- the transition state for diffusion of O into the W(110) surface, 1.8 O atoms/nm², between its most stable site on the surface and that 2.15 to 4.3 Å deep: rev-vdW-DF2 max. host atom displacement 0.29 Å, lattice distortion energy of the host 1.86 eV
- interstitial nitrogen just below the silicon-terminated (112) surface of tetragonal MoSi2, 1.2 N atoms/nm², lowest-energy site 2.15–4.3 Å below the surface: rev-vdW-DF2 max. host atom displacement 0.49 Å, lattice distortion energy of the host 1.35 eV
- atomic C on the Mo(110) surface, 1.8 C atoms/nm², most stable site: rev-vdW-DF2 max. host atom displacement 0.11 Å, lattice distortion energy of the host 0.19 eV
- subsurface F interstitial at the Si-terminated C54 TiSi2(111) surface, axes a < b < c, 1.5 F atoms/nm², most stable site up to 2.15 Å deep: rev-vdW-DF2 (remark: the clean surface is partly reconstructed) max. host atom displacement 0.87 Å, lattice distortion energy of the host 1.58 eV
- saddle point for H migration into the Rh(100) surface, between the most favorable site in the first 2.15 Å below the surface and the most favorable one 2.15–4.3 Å down, 1.7 H atoms/nm²: rev-vdW-DF2 max. host atom displacement 0.14 Å, lattice distortion energy of the host 0.33 eV
- atomic fluorine incorporated interstitially just below the Si-terminated (111) facet of CoSi2, 2.0 F atoms/nm², lowest-energy site within 2.58 Å below the surface: rev-vdW-DF2 max. host atom displacement 0.99 Å, lattice distortion energy of the host 2.22 eV
- interstitial carbon impurity just beneath the (111) face of palladium, 1.7 C atoms/nm², lowest-energy site 2.15–4.3 Å below the surface: rev-vdW-DF2 max. host atom displacement 0.13 Å, lattice distortion energy of the host 0.20 eV
- Al/Ni-terminated NiAl(110) with B in a subsurface interstitial position, 1.4 B atoms/nm², lowest-energy site 2.15–4.3 Å below the surface: rev-vdW-DF2 (remark: a whole plane shifted sideways, so it may depend on the slab's size) max. host atom displacement 0.67 Å, lattice distortion energy of the host 1.91 eV
- O/Cu(111), O adlayer at 5.9 at./nm² (3 at./cell), energetically preferred site of the most weakly held atom, rest of the layer still on the surface: rev-vdW-DF2 max. host atom displacement (combined effect of all O in the cell) 1.06 Å, total host strain energy E_strain from all O atoms in the cell 1.02 eV
- atomic fluorine adsorbed on the Al–Sc-terminated (111) surface of Al3Sc, F adlayer at 10.3 at./nm² (9 at./cell), energetically preferred site of the most weakly held atom, rest of the layer still on the surface: rev-vdW-DF2 (remark: metastable, as a structure with a displaced host atom lies lower) max. host atom displacement (combined effect of all F in the cell) 0.40 Å, total host strain energy E_strain from all F atoms in the cell 1.62 eV
- transition state for diffusion of H into the Si-terminated MnP-type RhSi(011) surface, axes b < a < c, 1.3 H atoms/nm², between its most stable site on the surface and that up to 2.15 Å deep: rev-vdW-DF2 max. host atom displacement 0.19 Å, lattice distortion energy of the host 0.15 eV
- interstitial oxygen impurity just beneath the (111) face of platinum, 2.1 O atoms/nm², lowest-energy site within 2.15 Å below the surface: rev-vdW-DF2 max. host atom displacement 0.61 Å, lattice distortion energy of the host 1.50 eV
- Si/Ir(100), Si coverage 1.7 atoms/nm², lowest-energy site: rev-vdW-DF2 (remark: the real surface reconstructs, unlike this one) max. host atom displacement 0.07 Å, lattice distortion energy of the host 0.12 eV
- the transition state for diffusion of N into the Al-terminated RuAl(100) surface, the most weakly bound atom of an adsorbed layer of 9.8 N atoms/nm² (7 per cell), with the others left on the surface, between its most stable site on the surface and that up to 2.15 Å deep: rev-vdW-DF2 max. host atom displacement (combined effect of all N in the cell) 0.54 Å, total host strain energy E_strain from all N atoms in the cell 5.61 eV
- Ni/Si-terminated NiSi(111) with C in a subsurface interstitial position, axes b < a < c, 1.3 C atoms/nm², most stable site 2.15 to 4.3 Å deep: rev-vdW-DF2 max. host atom displacement 0.71 Å, lattice distortion energy of the host 1.03 eV
- atomic oxygen adsorbed on the silicon-terminated (10-12) surface of NbSi2, O coverage 1.0 atoms/nm², lowest-energy site: rev-vdW-DF2 max. host atom displacement 0.76 Å, lattice distortion energy of the host 0.47 eV
- O/Ta(110), O coverage 1.6 atoms/nm², lowest-energy site: rev-vdW-DF2 max. host atom displacement 0.21 Å, lattice distortion energy of the host 0.21 eV
- saddle point for O migration into the Al/Ir-terminated (110) surface of IrAl, θ_O = 2.0 atoms/nm², between the lowest surface minimum and the lowest subsurface minimum at depth ≤ 2.15 Å: rev-vdW-DF2 max. host atom displacement 0.43 Å, lattice distortion energy of the host 1.42 eV
- atomic oxygen adsorbed on the silicon-terminated (111) surface of NiSi2, O coverage 2.0 atoms/nm², lowest-energy site: rev-vdW-DF2 max. host atom displacement 0.16 Å, lattice distortion energy of the host 0.16 eV